Simulation summary

InAlP2 [P-4m2], B on In's site by r2SCAN -> net atomic charge of B from Bader analysis, defect charge state 0 0.55 e
β-Si3N4, interstitial B atom (B_i) by r2SCAN (remark: the guest may have taken a host atom's site) -> net atomic charge of B from Bader analysis, defect charge state -3 -1.74 e